PBE predicts that rutile titania (space group P4_2/mnm, #136) (+1.2% equibiaxial strain in (110)) has a harmonic mean of the directional hole effective masses of 3.301 m0, a strain-induced change in total energy of 5.141 meV per atom and a mean in-plane stress σ∥ (positive = tensile) of 6.421 GPa. In experiments on unstrained TiO2 (anatase, I41/amd), the hole mass is 0.8 m_e (298 K).
PBEsol gives YLuCl6 (space group P-6, #174) (remark: doubtful) a harmonic mean of the directional hole effective masses of 1.164 m0.